Computed values

## SiO₂(101) surface (α-cristobalite) bearing 4.9 OH/nm² as single silanols, reaction O-TaCl4* + BH3 → O-TaHCl3* + BH2Cl (ligand swap with a co-reactant; following O-H* + TaCl5 → O-TaCl4* + HCl; the grafted Ta is bonded to one O and one OH of the surface), 1.63 nm² cell
transition-state theory on ωB97M-V//r2SCAN+rVV10 results
remark: not checked against measurements; the products lie above the transition state; the saddle may be that of another motion
decadic logarithm of the rate per available site in 1/s, from the gas phase over the barrier, at 1 Torr and 100 °C: 0.8
decadic logarithm of the rate per available site in 1/s, from the gas phase over the barrier, at 1 Torr and 200 °C: 1.5
decadic logarithm of the rate per available site in 1/s, from the gas phase over the barrier, at 1 Torr and 300 °C: 2.0
decadic logarithm of the rate per available site in 1/s, from the gas phase over the barrier, at 1 Torr and 400 °C: 2.4
log10 k (s⁻¹) for barrier crossing from the adsorbed state, 100 °C: 2.6
log10 k (s⁻¹) for barrier crossing from the adsorbed state, 200 °C: 5.2

## clean Si(001)-2×1, strained by +3.0% in its plane, reaction SiH4(g) → SiH3* + H* (dissociative adsorption) at the two atoms of one dimer (bare Si and bare Si), 2.51 nm² cell
transition-state theory on HSE06-D3(BJ)//r2SCAN+rVV10 results
remark: r2SCAN+rVV10 missed its lab check on barriers
decadic logarithm of the rate per available site in 1/s, from the gas phase over the barrier, at 1 Torr and 400 °C: 4.5
decadic logarithm of the rate per available site in 1/s, from the gas phase over the barrier, at 1 Torr and 600 °C: 4.2
decadic logarithm of the rate per available site in 1/s, from the gas phase over the barrier, at 1 Torr and 800 °C: 4.0
decadic logarithm of the rate per available site in 1/s, from the gas phase over the barrier, at 1 Torr and 1000 °C: 3.9
log10 k (s⁻¹) for barrier crossing from the adsorbed state, 400 °C: 10.8
log10 k (s⁻¹) for barrier crossing from the adsorbed state, 600 °C: 11.0